DFT results

1. GaAs, vacant As site next to a Be-on-Ga substitution, charge +1, spin 1/2, about Cs symmetry, nucleus: As with 4 Ga at 2.45 to 2.47 Å, 2.45 Å from the atom with the most spin: PBEsol on HSE06 geometries (remark: this charge is never the stable one; the isotropic part lacks core polarization; in a test radical the isotropic part was over 25% off the all-electron value) isotropic part of the ⁷⁵As hyperfine interaction 26.0 MHz, ⁷⁵As anisotropic hyperfine constant b (A∥ = a + 2b) 13.7 MHz